Calculations on Zr₆C₅(110) (space group C2/m) (thickness t = 9.5 Å) with DFT (LDA) yield a work function Φ of 2.22 eV.
With PET-OMat-S (machine-learned potential), we obtain for BaPdIn(001) (space group P2₁3) (thickness t = 10.7 Å) a surface energy of 0.52 J m-2.
With DFT-HSE06, we obtain for CoPdNi₂(110) (space group P4/mmm) (thickness t = 7.3 Å) (remark: doubtful: it includes the strain energy of another functional's geometry) a surface energy of 1.01 J m-2.
Calculations on neutral Oᵢ in NiAl (nickel monoaluminide) (space group P3̄m1) (periodic cell with 54 atoms) with TASK yield a mean density of states in a window of roughly ±0.4 eV centred on EF of 0.793 states/eV per atom, an electron spin polarization in an energy window around EF of -50.95 %, a total spin moment ms of the cell of 11.26 μ_B and a highest spin moment of any atom of 0.753 μ_B.
Calculations on Cr₂Si₂O₇ (space group C2/m) with BEEF-vdW (remark: not the ground state) yield a highest spin moment of any atom of 2.835 μ_B.
Calculations on Co₄As₃PS₄ (space group Cm) with DFT-r2SCAN yield a density of 5.972 g/cc, a ⟨dNN⟩ of 2.251 angstrom, an a-axis length of 9.092 angstrom, a unit cell dimension b of 6.884 angstrom, a unit-cell edge length c of 7.122 angstrom and a conventional-cell β of 129.4 °.
Calculations on Ga_{In} (next to 3 As, 2 In and 1 Sb) in In₃AsSb₂ (space group P1) (on 1 of 18 sublattice sites) with DFT-r2SCAN yield a mean density of states in a window of roughly ±0.4 eV centred on EF of 0.322 states/eV per atom.
Calculations on Ga₅N₂P₂As (space group Imm2) with PET-MAD-S 1.6+D3(BJ) (machine-learned potential) yield a wavenumber of the lowest-lying optical phonon at the Brillouin zone centre (negative if imaginary) of 72.36 cm⁻¹.
With vdW-DF-cx, we obtain for a (001)-oriented surface of Rb₂CrCl₄ (dirubidium tetrachlorochromate) (space group I4/mmm) (thickness t = 7.9 Å) a mean density of states in a window of roughly ±0.2 eV centred on EF of 0.121 states/eV per atom, an electron spin polarization in an energy window around EF of 100 % and a highest spin moment of any atom of 3.656 μ_B.
Calculations on the (11-20) surface of RbLi2AcBi2 (space group P-3m1) (9.8 Å film) with DFT-HSE06 yield a calculated band gap of 1.05 eV.
With SCAN+rVV10, we obtain for Y2Pd3RhGe4 (space group C222) a mean density of states in a window of roughly ±0.4 eV centred on EF of 0.461 states/eV per atom.
Calculations on BaLaZn₄ (space group P6/mmm) with PET-OMAD-S (machine-learned potential) yield a second-order elastic constant C44 of 9.23 GPa and a νH of 0.321.
Calculations on a (001) slab of LaIr₄Ge₆ (around 9 Å in thickness, indices relative to the ordered structure's axes, outermost Ge exchanged for Sn) with rev-vdW-DF2 yield a calculated band gap of 0.00 eV.
With r²SCAN+D3(BJ), we obtain for a two-dimensional structure of ordered HfS₁.₅Se₀.₅ (space group P2₁/m) (thickness of 3 layers) an ionization potential (IP) of 6.33 eV.
Calculations on neutral v_{Nb} in Nb₂VO₆ (space group P4₂/mnm) (periodic cell with 36 atoms) with PBEsol+U (remark: not the ground state) yield a mean density of states in a window of roughly ±0.4 eV centred on EF of 0.249 states/eV per atom, an electron spin polarization in an energy window around EF of 94.11 %, a total spin moment ms of the cell of 6.999 μ_B and a highest spin moment of any atom of 1.990 μ_B.
Calculations on the (100) surface of TlIn4I5 (space group Immm) (9.6 Å film) with DFT-HSE06 yield a calculated smallest valence-to-conduction band gap at the same k-point of 2.721 eV.